compound & space group & system & theory & remark & ²⁹Si principal hyperfine coupling constant (smallest in magnitude) [MHz] & ²⁹Si hyperfine parameter A_2 (principal values ordered by magnitude) [MHz] & ²⁹Si A-tensor eigenvalue of greatest magnitude [MHz] \\
\hline
diamond cubic silicon & Fd-3m & pair made of substitutional Ga and substitutional Ga (Ga_{Si}–Ga_{Si}), charge -1, spin 1/2, about D3d symmetry, nucleus: Si with 4 Si at 2.36 Å, 6.54 Å from the atom with the most spin, mean of 6 alike & HSE & the isotropic part lacks core polarization & 0.07 & 0.07 & -0.97 \\
3C-silicon carbide & - & pair made of C-site O and the Si vacancy (O_{C}–V_{Si}), 3C polytype, charge 0, spin 1, about C3v symmetry, nucleus: Si with 4 C at 1.83 to 1.91 Å, 1.83 Å from the atom with the most spin, mean of 6 alike & HSE & the isotropic part lacks core polarization & 10.1 & 11.2 & 11.9 \\
β-silicon nitride & - & interstitial Au (Au_{i}), charge 0, spin 1/2, about C3h symmetry, nucleus: Si with 4 N at 1.72 to 1.75 Å, 3.09 Å from the atom with the most spin, mean of 6 alike & HSE & the isotropic part lacks core polarization & -0.22 & -0.33 & -1.91 \\
alpha-quartz silica & P3_221 & pair made of Si-site Mg and interstitial F (Mg_{Si}–F_{i}), charge -2, spin 1/2, about C1 symmetry, nucleus: Si with 4 O at 1.64 to 1.69 Å and 1 F at 1.77 Å, 1.67 Å from the atom with the most spin & HSE & the isotropic part lacks core polarization & 34.0 & 36.6 & 37.2 \\